DFT results

| formula | symmetry | system | theory | electronic density of states near the Fermi level (within about 0.2 eV) [states/eV per atom] |
|---|---|---|---|---|
| CoNiGeSi$_{3}$ | R3m, No. 160 | - | DFT-PBE | 0.201 |
| pyrite IrO$_{2}$ | - | (1 1 0) surface, thickness t = 3.4 Å | vdW-DF2 | 0.336 |